Computed values

Formula, Symmetry, System, Functional, Remark, Formation energy E_f [eV]
cubic Ir2Sr, Fd-3m, "Vac_Ir⁰ defect, Sr-rich limit, 24-atom supercell", PET-OMat-S (machine-learned potential), -, 0.53
Fe2CoMn2, I4mm, "neutral Co vacancy, 25-atom cell, from the pure elements", MACE-MPA-0 (machine-learned potential), -, 1.52
hcp osmium, -, "N_i⁰ defect, +1.5% biaxial (0001) strain, 36-atom supercell, elemental reference states", DFT-r2SCAN, doubtful: it includes the strain energy of another functional's geometry, 3.33
trigonal Al2NP, P3m1, "Vac_P⁰ defect, (0001) biaxial strain ε = -2% (indexed on the ordered crystal's axes), 36 atoms per cell, elemental reference states", DFT-PBEsol, -, 0.65
tetragonal CdPbPF, P4/nmm, "Cd_Pb⁰ defect, 32-atom supercell, elemental reference states", DFT (LDA), doubtful: it includes the strain energy of another functional's geometry, 1.04
monoclinic Al2InN3, Cm, "Vac_N⁰ defect (site 1 of 6), 36-atom supercell, elemental reference states", WC, doubtful: it includes the strain energy of another functional's geometry, 3.05
hexagonal Al3La2Si, P-6m2, "C_i⁰ defect, 24-atom supercell, elemental reference states", DFT-PBEsol, -, 1.12
tetragonal ordered Zr0.5Ti0.5HfCN, P4/mmm, "Vac_Hf⁰ defect, 32-atom supercell, elemental reference states", PET-MAD-S 1.6 (machine-learned potential), -, 6.44
orthorhombic TaTiSi4, F222, "Vac_Si⁰ defect (10-fold site), 36-atom supercell, elemental reference states", DFT-PBE, doubtful: it includes the strain energy of another functional's geometry, 2.17
tetragonal ordered AlP0.2As0.8, I-4, "Vac_Al⁰ defect (next to 4 As), 30-atom supercell, elemental reference states", DFT-r2SCAN, doubtful: it includes the strain energy of another functional's geometry, 4.80
trigonal MoWB, P3m1, "B_i⁰ defect, 27-atom supercell, elemental reference states", DFT-r2SCAN, -, 0.08
rhombohedral IGZO (InGaZnO4), R3m, "Li_i⁰ defect, 28-atom supercell, elemental reference states", WC, doubtful: it includes the strain energy of another functional's geometry, -0.14